First-principles data

When a substitutional Mn impurity at the Cu site (Mn<sub>Cu</sub>) in monoclinic AlCdCuTe<sub>3</sub> (space group Cm) (substituted fraction x = 1/6) is calculated with GGA-PBEsol (remark: doubtful: the moment doesn't fit the electron count, so bands are partly filled on this k-mesh), the net spin moment of the cell is 4.25 μB and the largest spin moment on one atom is 3.950 μB. We ran HSE on the (110) monoclinic Ag<sub>2</sub>GeIn<sub>2</sub>O<sub>6</sub> surface (space group C2/m) (9.4-Å-thick slab) and found that its computed smallest direct gap is 2.140 eV. When the (11-20) rhombohedral Cd<sub>2</sub>S<sub>3</sub>Se<sub>2</sub>Zn<sub>3</sub> surface (space group R3m) (4.0-Å-thick slab) is calculated with r²SCAN, the electron affinity is 3.50 eV. We ran r²SCAN on CuAsSe (space group Pnma) and found that its computed band gap is 0.00 eV. When a neutral Si monovacancy (V<sub>Si</sub>) (site 2 of 2) in rhombohedral Ge<sub>3</sub>Si<sub>2</sub>Sn<sub>3</sub> (space group R3m) (32-atom simulation cell) is calculated with HSE (remark: doubtful: a label or description may not fit the structure that was computed), the density of states within about 0.4 eV of the Fermi level is 0.175 states/eV per atom. We ran r²SCAN on a neutral Zr interstitial in Zr3Ge (space group P1) (32-atom cell, Zr-rich) and found that its formation energy is 3.27 eV. We ran HISS on cubic F<sub>6</sub>GeSr (space group Fm-3m) and found that its computed smallest direct gap is 9.900 eV. We ran r2SCAN+rVV10 on a substitutional Cd impurity at the vanadium site (Cd<sub>V</sub>) in orthorhombic O<sub>5</sub>TaV (space group Pnma) (substituted fraction x = 1/4) and found that its net spin moment of the cell is 3 μB and its largest spin moment on one atom is 1.065 μB. We ran r²SCAN on monoclinic C<sub>2</sub>Si<sub>5</sub>Sn<sub>3</sub> (space group Cm) and found that its density of states within about 0.4 eV of the Fermi level is 0.215 states/eV per atom. When O substituting for N (site 4 of 7) in HfZr2Ti4N7 (space group R3m) (4.76% O) is calculated with r2SCAN+SOC, the density of states within about 0.4 eV of the Fermi level is 0.372 states/eV per atom. We ran r²SCAN on the (101) tetragonal AlTa surface (space group I4<sub>1</sub>/amd) (10.7-Å-thick slab) and found that its density of states within about 0.2 eV of the Fermi level is 0.615 states/eV per atom. When the (100) tetragonal As<sub>5</sub>Sc<sub>4</sub>Ti surface (space group I4/m) (8.4-Å-thick slab) is calculated with SCAN+rVV10, the computed band gap is 0.00 eV. We ran r2SCAN+rVV10 on a neutral Ni monovacancy (V<sub>Ni</sub>) (next to 2 Ge and 10 Ni) in tetragonal GeNi<sub>8</sub> (space group I4/mmm) (27-atom simulation cell) and found that its density of states within about 0.4 eV of the Fermi level is 1.046 states/eV per atom and its largest spin moment on one atom is 0.626 μB. We ran GGA-PBEsol on orthorhombic AgBaSi (space group Immm) and found that its formation energy is -0.35 eV per atom. When the (110) tetragonal C<sub>2</sub>Ce surface (space group I4/mmm) (7.9-Å-thick slab) is calculated with GGA-PBEsol, the surface energy is 0.85 J/m². We ran HISS on cubic Cl<sub>6</sub>MnRb<sub>2</sub> (space group Fm-3m) and found that its computed widest gap near the Fermi level is 2.343 eV, its computed gap between filled and empty levels is 2.343 eV and its largest spin moment on one atom is 3.363 μB. We ran rev-vdW-DF2 on a neutral Sc-on-Pd antisite (Sc<sub>Pd</sub>) (next to 4 Ga, 3 Mg and 1 Sc) in rhombohedral Ga<sub>2</sub>MgPd<sub>4</sub>Sc (space group R-3m) (vs. pure elements, 32 atoms/cell) (remark: doubtful: it includes the strain energy of another functional's geometry) and found that its formation energy is 1.03 eV. When a substitutional Cu impurity at the Ge site (Cu<sub>Ge</sub>) in monoclinic GeO<sub>5</sub>Y<sub>2</sub> (space group C2/c) (substituted fraction x = 1/4) is calculated with GGA-PBEsol, the net spin moment of the cell is 3 μB and the largest spin moment on one atom is 0.977 μB. When the (010) monoclinic IrP<sub>2</sub> surface (space group P2<sub>1</sub>/c) (14.5-Å-thick slab) is calculated with HISS, the ionization potential is 5.46 eV. When a neutral Sc monovacancy (v<sub>Sc</sub>) (9-fold site) in tetragonal GeSc<sub>2</sub>SiV<sub>2</sub> (space group P4mm) (24-atom simulation cell) is calculated with DFT-LDA (remark: doubtful), the net spin moment of the cell is 0.000 μB. We ran r²SCAN on cubic AsPdS (space group P2<sub>1</sub>3) and found that its formation energy is -0.43 eV per atom. We ran BEEF-vdW on Au substituting for Pt in fluorite-type PtSn2 (space group Fm-3m) (1 in 8) and found that its density of states within about 0.4 eV of the Fermi level is 0.428 states/eV per atom. When the (11-20) hexagonal ClHOSr surface (space group P6<sub>3</sub>mc) (4.1-Å-thick slab) is calculated with GGA-PBEsol, the computed smallest direct gap is 4.329 eV. When a substitutional Pb impurity at the Ga site (Pb<sub>Ga</sub>) in hexagonal CaGa<sub>2</sub>Rh<sub>3</sub> (space group P6/mmm) (substituted fraction x = 1/12) is calculated with r²SCAN, the lattice constant a is 5.635 Å, the lattice constant c is 3.802 Å, the mean distance from the doped site to its 6 nearest neighbours is 2.631 Å and the change in volume per atom is 1.980 %.